Simulation summary

r2SCAN+rVV10 run on tetragonal ordered CeSe0.5S0.5 (P4/mmm, tetragonal) (remark: the magnetic order is undecided) finished: maximum atomic magnetic moment μ_max = 1.04 μB, spontaneous magnetization = 0.00 T, magnitude of the spin polarisation of the Fermi-level density of states = 0.00 %
DFT-r2SCAN run on tetragonal Ni4TiAs2 (P42/mnm, tetragonal) finished: maximum atomic magnetic moment μ_max = 0.33 μB, spontaneous magnetization = 0.10 T, magnitude of the spin polarisation of the Fermi-level density of states = 6 %, energy of the lowest non-ferromagnetic order relative to the ferromagnetic state = 5 meV per magnetic atom
r2SCANh run on FeSi-type chromium monosilicide (remark: the magnetic order is undecided) finished: maximum atomic magnetic moment μ_max = 2.76 μB, spontaneous magnetization = 0.25 T, energy of the lowest non-ferromagnetic order relative to the ferromagnetic state = -31 meV per magnetic atom
r2SCAN+rVV10 run on Cu16Mg7CrSn8Te32 (I222) (remark: the magnetic order is undecided) finished: maximum atomic magnetic moment μ_max = 3.71 μB, spontaneous magnetization = 0.02 T, energy of the lowest non-ferromagnetic order relative to the ferromagnetic state = 3 meV per magnetic atom
DFT-r2SCAN run on Ce2RhGe3 (Pmm2) finished: maximum atomic magnetic moment μ_max = 0.90 μB, spontaneous magnetization = 0.08 T, magnitude of the spin polarisation of the Fermi-level density of states = 19 %, energy of the lowest non-ferromagnetic order relative to the ferromagnetic state = -24 meV per magnetic atom
DFT-r2SCAN run on hexagonal Pd5Mn (P-62m, hexagonal) (remark: the magnetic order is undecided) finished: maximum atomic magnetic moment μ_max = 4.23 μB, spontaneous magnetization = 0.73 T, magnitude of the spin polarisation of the Fermi-level density of states = 50 %, energy of the lowest non-ferromagnetic order relative to the ferromagnetic state = 6 meV per magnetic atom
DFT-r2SCAN run on triclinic W15OsSc16N48 (P1, triclinic) finished: maximum atomic magnetic moment μ_max = 0.57 μB, spontaneous magnetization = 0.00 T, energy of the lowest non-ferromagnetic order relative to the ferromagnetic state = -1 meV per magnetic atom
DFT-r2SCAN run on tetragonal Sn7CrBa24O40 (I-4, tetragonal) (remark: the magnetic order is undecided) finished: maximum atomic magnetic moment μ_max = 1.47 μB, spontaneous magnetization = 0.02 T, energy of the lowest non-ferromagnetic order relative to the ferromagnetic state = 0.0 meV per magnetic atom